Simulation summary

Cr6W7 in R-3m, rhombohedral by HISS → calculated E_gap 0.0 eV
Ni2PPd, (010) film, thickness ≈ 8 Å, indices referred to the ordered cell, Rh substituted for the outermost Pd by DFT-HSE06 → electron work function 4.5 eV
KO3PdSm in C2/m, monoclinic by PBEsol+SOC → net magnetization 0.8 μB/atom
Nb2O6Sc in P21/c, monoclinic by SevenNet-l3i5 (machine-learned potential) → lowest optical phonon frequency at Γ (imaginary shown as negative) 30.36 1/cm
ordered Zr0.875Ti0.125N in P4/mmm, tetragonal, neutral H_i, vs. pure elements, 32 atoms/cell by r2SCAN+SOC → E_f 1.4 eV
(11-20) Pd4ScSn2Y surface in R-3m, rhombohedral, 9.3 Å slab by DFT-PBEsol → density of electronic states g(E) within roughly 0.2 eV on either side of the Fermi level 0.588 states/eV per atom
BeF3Rb in P212121, orthorhombic by DFT-PBEsol → θD from elastic constants 246.9 K
KRuO3 in P21/c, (010) surface, 8.2 Å film by DFT-HSE06 (remark: doubtful: two programs disagree under PBEsol) → net magnetization 0.2 μB/atom
(010) Bi2Ti surface in Fddd, orthorhombic, 10.1 Å slab by DFT-HSE06 → calculated E_gap 0.0 eV
Ge2SSe7SiSn in P1, triclinic by DFT-HSE06 → volume per atom 29 Å³/atom
ordered ScAs0.5Sb0.5 in P4/mmm, tetragonal by optB86b-vdW → density of electronic states g(E) within roughly 0.4 eV on either side of the Fermi level 0.177 states/eV per atom
Ga2In2Se3Te in Pm, monoclinic by vdW-DF2 (remark: doubtful: the k-points may have missed a band edge, or a crossing of bands) → calculated minimum direct energy gap 0.419 eV
(110) Co4Ti3V surface in P4/mmm, tetragonal, 8.3 Å slab by DFT-PBEsol → calculated E_gap 0.0 eV
CaCuP2, (100) film, thickness ≈ 10 Å, indices referred to the ordered cell, Y substituted for the outermost Ca by HSEsol (remark: doubtful) → density of electronic states g(E) within roughly 0.2 eV on either side of the Fermi level 0.209 states/eV per atom
ordered Ag3In0.5Al0.5 in P4/mmm, tetragonal, Cd_Ag (next to 8 Ag, 2 Al and 2 In), 1/24 substitution by DFT-HSE06 → density of electronic states g(E) within roughly 0.4 eV on either side of the Fermi level 0.252 states/eV per atom
Sr6CuAg5Zn6 in P-62m by DFT-PBEsol → volume per atom 23 Å³/atom